First-principles data

[MACE-MPA-0 (machine-learned potential)] ordered Mg0.2Zn0.8O (P6_3mc): atomic volume = 12 Å3/atom
[SevenNet-0 (machine-learned potential)] Pt7NiGe2Si6 (Pm), +1.6% uniaxial strain along [100], other dimensions held: strain energy per atom = 2.320 meV/atom, applied uniaxial stress (σ > 0 for tension) = 2.963 GPa
[r²SCAN] SnO2 (C2221): softest optical mode frequency at q = 0 (negative if unstable) = -61.91 1/cm, ⟨ε_∞⟩ = 2.733, polarization-averaged long-wavelength refractive index = 1.653 [observed: SnO2 (rutile, P42/mnm): electronic permittivity = 4, refractive index = 2.006]
[GGA-PBEsol] GaAlO3 (R-3), (0001) in-plane biaxial strain of -1.5%: strain perpendicular to the (0001) plane = 0.960 %
[HSE06@PBE] MoW2S4Se2, 2D sheet: calculated minimum direct energy gap = 2.361 eV
[GGA-PBE] TiSnPt2S8 (C2/m), +1.2% biaxial strain in the (001) plane: length of lattice vector a = 12.01 Å, b-axis lattice constant = 7.297 Å, lattice parameter c = 7.236 Å, crystal density = 5.118 g/cm^3, mean nearest-neighbour (NN) spacing = 2.433 Å, shortest Pt–X distance (X in the first shell) = 2.404 Å
[GGA-PBE] La2ZnO4 (I4/mmm), under +1.12% shear between [110] and [001]: calculated minimum direct energy gap = 2.923 eV
[LDA] Zn2AuIrGe2 (R3m): near-Fermi-level density of states (DOS, window half-width ≈ 0.2 eV) = 0.397 states/eV per atom
[PBE+U] Mn5LiO7F (R3m): maximum spin magnetic moment on a single atom = 4.530 Bohr magnetons
[EAM (force field)] Ni2PdCo (Pmm2), (010) in-plane biaxial strain of -2.4%: strain energy per atom = 15.04 meV/atom, mean in-plane normal stress in the tension-positive convention = -8.928 GPa
[PET-OMat-S (machine-learned potential)] V4C3N (Pm-3m): ΔE_f = -0.6 eV per atom
[optB88-vdW] AuPd2 (Cmcm), external pressure of 2 GPa: atomic volume = 16 Å3/atom
[PBE+U] Mg3VRhO6 (R-3c): atomic volume = 12 Å3/atom
[GGA-PBE] Al3In3Au2Co2 (Pm), +2.4% biaxial strain in (001), no Poisson relaxation: strain energy per atom = 13.20 meV/atom, mean in-plane normal stress in the tension-positive convention = 4.873 GPa
[RPBE] ordered CdS0.75Se0.25 (P3m1): atomic volume = 28 Å3/atom
[GGA-PBEsol] Co3Zr3Ge2Si (P-6), same cell size and shape as Ti3Co3Ge2Si: near-Fermi-level density of states (DOS, window half-width ≈ 0.2 eV) = 0.625 states/eV per atom
[WC] B2 RuZr (Pm-3m), external pressure of 8 GPa: near-Fermi-level density of states (DOS, window half-width ≈ 0.2 eV) = 0.301 states/eV per atom
[mBJ] YSc4N5 (C2/m): calculated bandgap = 1.0 eV
[GGA-PBE] W2Mo2Se7Te (P3m1) (remark: doubtful): electron effective mass = 0.82 mₑ
[GGA-PBEsol] breithauptite (nickel antimonide) (P6_3/mmc): near-Fermi-level density of states (DOS, window half-width ≈ 0.2 eV) = 0.514 states/eV per atom, mean carrier speed at the Fermi energy = 6.678 10⁵ m/s, melting point = 1329 K [observed: melting point = 1158 °C]
[MACE-MPA-0 (machine-learned potential)] ordered W0.25Mo0.75Ni (P-6m2) (remark: without LO-TO splitting): highest phonon wavenumber at q = 0 (without LO–TO splitting) = 193 1/cm
[LDA] HfZrPb2O6 (P4mm): calculated bandgap = 2.1 eV
[WC] Ruddlesden-Popper strontium orthostannate (I4/mmm), (001) in-plane biaxial strain of +2%: electron effective mass = 0.35 mₑ
[revPBE] WTaTe4, 2D sheet, ε_biax = +1% in plane: near-Fermi-level density of states (DOS, window half-width ≈ 0.2 eV) = 0.630 states/eV per atom